Simulation summary

Q: What does r2SCAN meta-GGA give for rhombohedral K2PbBe2F8 in R-3m?
A: The E_above_hull is 0.0 meV atom⁻¹, the atomisation energy per atom is 4.69 eV atom⁻¹, the crystal density is 4.39 g/cm^3 and the heat of formation with spin-orbit effects included is -3.184 eV atom⁻¹.
In the lab, it shows a density of 4.29 g/cm³ (palmierite type, X-ray diffraction).

Q: What does r2SCAN meta-GGA give for trigonal ordered Ba1.5Ca0.5GeO3 in P-3m1?
A: The E_above_hull is 0.0 meV atom⁻¹, the atomisation energy per atom is 5.37 eV atom⁻¹ and the crystal density is 5.40 g/cm^3.

Task: estimate the r²SCAN+rVV10 result for tetragonal TlAgI2 in I4/mcm.
Answer: E_above_hull 0.0 meV atom⁻¹, atomisation energy per atom 2.62 eV atom⁻¹, crystal density 7.14 g/cm^3 and heat of formation with spin-orbit effects included -0.460 eV atom⁻¹

Q: What does r2SCAN meta-GGA give for trigonal Ba3HfSn2O9 in P-3m1?
A: The E_above_hull is 0.0 meV atom⁻¹, the atomisation energy per atom is 5.85 eV atom⁻¹, the crystal density is 7.55 g/cm^3 and the heat of formation with spin-orbit effects included is -2.870 eV atom⁻¹.